Calculated properties

Within HSE06 ΔSCF on r²SCAN+rVV10 geometries, an N atom (in C2H6N; bonded to 2 C, and to Ga of the surface) of reacted ZrCp(NMe2)3 (split into C9H17N2Zr (on O and Zn) and C2H6N (on Ga)) on clean surface of InGaZnO4 in the amorphous phase (surface coverage 0.86 nm⁻²) (remark: its lab check passed, but had no case like this; one small patch, and a learned potential made the glass; other products may be lower) is found to have a core-level N 1s binding energy (from the vacuum level of the adsorbate-free surface, calibrated to one measured line) of 403.89 eV.